Computed values

We ran transition-state theory on r²SCAN+rVV10 on the reaction O-[C4H12NSi]* + Zr(NMe2)4 → O-Zr(NMe2)3* + [C4H12NSi]NMe2* (Zr(NMe2)4 = tetrakis(dimethylamido)zirconium) at a full inhibitor layer of bis(dimethylamino)dimethylsilane (bound by SiMe2(NMe2)2 + H* → SiC4H12N* + C2H7N; 2.3 per nm²), less one molecule per cell, on hydroxylated ZrO2(-111) in the monoclinic phase, with 4.5 bridging OH/nm² (1.33 nm² slab cell, gas phase at 10 Pa) (remark: not checked against measurements; an unconfirmed saddle; other bonds change too; the product can fall back, so it assumes a further step that takes 1 s; with estimated vibrations) and found that its log10 of the net rate per site in s⁻¹ at 150 °C, ignoring competing reactions is -34.9, its log10 of the net rate per site in s⁻¹ at 250 °C, ignoring competing reactions is -27.7 and its log10 of the net rate per site in s⁻¹ at 350 °C, ignoring competing reactions is -25.1. When an O atom (bonded to 2 Si at 1.62 Å with an angle of 128°; 4.3 Å into the amorphous SiO2 from the electrode's outer plane) in a stack of TiN(001)/a-HfO2/a-SiO2/TiN(001) with 1.7 nm⁻² of excess O is calculated with PBEsol ΔSCF on r²SCAN geometries (remark: atoms' shifts narrowly missed their lab check; one small model of the interface; the oxide's binding energies are probably too high), the O 1s BE (vs. EF, calibrated to one measured line) is 532.45 eV.